{"formula": "AlBN2", "sg": "Pmc21", "case": "(010) surface, 15.0 Å film", "xc": "DFT (PBE)", "electron affinity [eV]": 3.13}